First-principles data

Crystal  Symmetry  System  experimental value  Theory  Remark  Computed band gap Eg [eV]
alpha-AgSbS₂  C2/c, monoclinic  C2/c before relaxation  band gap = 1.7 eV (miargyrite)  PBE0  -  2.8
ZrTa₅B₆  C2/m, monoclinic  -  -  SG4  -  0.0
Hg4Zn4SeSTe6  P1  -  -  M08-SO  -  2.2
MgHgZn4Te6  P3m1  -  -  HSE06  -  1.4
Cu₂FeAlO₄  P312, trigonal  -  -  PBEsol  doubtful: the cell isn't fully relaxed  0.0
W₂VSnS₈  P3m1, trigonal  -  -  HSE06  -  0.0
Ag₃CrF₇  Cm, monoclinic  at the lattice parameters of Ag₃TiF₇  -  r2SCAN  -  0.0
B₅AlN₄P₂  R3, rhombohedral  biaxially strained by +1% in the (0001) plane, cell otherwise fixed  -  PBE0  -  4.1
C₆H₁₀O₆  C2, monoclinic  at p = 4 GPa  -  ωB97X  -  11.3
Cs2HgSnS4  C2  -  -  LDA  -  1.7
GeSiO3  Pm-3m  on the lattice of GeTiO3  -  GW (G0W0 from PBE)  -  1.9
C₆H₁₁NO₂  Pna2₁, orthorhombic  at p = 6 GPa  -  r2SCAN+D3(BJ)  -  5.1
Cu₂PtNiAl₄  P4/mmm, tetragonal  -  -  HSE06  -  0.0
CsGaTe₂  Ama2, orthorhombic  -  -  HSE06  -  2.3
r-TiAl₂  -  biaxial ε∥ = -2.4%, (100) plane  -  HSE06  -  0.0
Au₂ZnSiSe₂Te₂  C2, monoclinic  -  -  PBE0  -  2.0